Computed values

CsBa$_{2}$Br$_{5}$ (#14) was studied in r2SCAN+rVV10, where its gap slope with pressure equals -83.9 meV/GPa, its theoretical gap slope with log volume equals 1.64 eV, its theoretical least direct gap slope with log volume equals 1.64 eV and its hydrostatic bulk modulus equals 19.5 GPa.